First-principles data

formula; symmetry; case; theory; remark; ΔE_sub [eV]
InSc7N8; C2/m; Y-for-Sc substitution (site 4 of 4), 1 in every 21 substituted; PBE; -; 0.73
Al3Sb2As; P3m1; Ge-for-Al substitution (next to 1 As and 3 Sb), 1 in every 12 substituted; PET-OMat-S (machine-learned potential); -; 0.86
Zr2TiN3; P2/m; Pb substituting for Zr (site 3 of 3), 1 in 8; PET-OMat-S (machine-learned potential); -; 6.28
Zr2SrBaO6; I-42m; Hf-for-Zr substitution, 1 in every 8 substituted; PBEsol; -; -0.23
Sn2Au7Rb4; R-3m; Ba-for-Rb substitution (17-fold site), 1 in every 8 substituted; PBE; -; -0.57
Sn3S2Se4; P3m1; Nb substituting for Sn (site 2 of 3), 1 in 12; r²SCAN+D3(BJ); doubtful; -1.35
Al3P2As; P3m1; Ti-for-Al substitution (next to 4 P), 1 in every 12 substituted; SevenNet-l3i5 (machine-learned potential); -; -0.01
RuHfSr2O6; I4/m; Pb-for-Sr substitution, 1 in every 6 substituted; r²SCAN; doubtful: it includes the strain energy of another functional's geometry; 4.52
MoW3S8; P-6m2; P-for-S substitution (site 2 of 4), 1 in every 24 substituted; rVV10; -; 1.80
ZrHfC2; R-3m; O-for-C substitution, 1 in every 14 substituted; LDA; doubtful: it includes the strain energy of another functional's geometry; -4.86
Ga4PAs3; R3m; Sn-for-Ga substitution (site 4 of 4), in-plane biaxial strain of -0.5%, (0001) orientation (pseudocubic {111}), 1-in-16 substitution; PBE; doubtful; 1.38
zincblende aluminum phosphide; F-43m; Se-for-P substitution, 1 in every 27 substituted; PBE; -; 0.57
Al5GaN6; P31m; Pb-for-Al substitution (site 1 of 2), 1 in every 15 substituted; PET-OMat-S (machine-learned potential); -; 6.30
Ti2ZrHfO8; Cmm2; Cl-for-O substitution (site 2 of 4), 1 in every 16 substituted; PBE; doubtful: it includes the strain energy of another functional's geometry; 3.41
zinc silicon arsenide (ZnSiAs2); R3m; Ag-for-Zn substitution, 1 in every 7 substituted; PBE; -; 1.19
Rb2MnS2; Ibam; Bi substituting for Mn, 1 in 6; r²SCAN+rVV10; "not the ground state; doubtful: it includes the strain energy of another functional's geometry"; 3.01
AlGa2In3N6; Cm; Si-for-Ga substitution (site 1 of 2), 1 in every 6 substituted; BLYP+D3; doubtful: it includes the strain energy of another functional's geometry; -0.61
W2TaSi6; C2/m; Hf-for-Ta substitution, 1 in every 5 substituted; PET-OMat-S (machine-learned potential); -; 0.38
Hg3S2Te; P3m1; In-for-Hg substitution (next to 3 S and 1 Te), 1 in every 12 substituted; r²SCAN; -; -0.73
chalcopyrite copper aluminum disulfide; I-42d; Ga-for-Al substitution, 1 in every 8 substituted; PET-OMat-S (machine-learned potential); -; 0.97
MoTe4Br; P-1; Sb-for-Te substitution (site 1 of 4), 1 in every 16 substituted; r²SCAN; doubtful: it includes the strain energy of another functional's geometry; 0.88
Sn5GeSi10; P2; Mg-for-Sn substitution (site 2 of 4), 1 in every 10 substituted; WC; doubtful: it includes the strain energy of another functional's geometry; 1.08
PtSnSe4; P-3m1; Ga-for-Sn substitution, 1 in every 4 substituted; MACE-MPA-0 (machine-learned potential); doubtful: it includes the strain energy of another functional's geometry; 0.10
zirconium trichloride (ZrCl3); P63/mcm; Ta-for-Zr substitution, 1 in every 6 substituted; PBE+D3(BJ); -; 3.01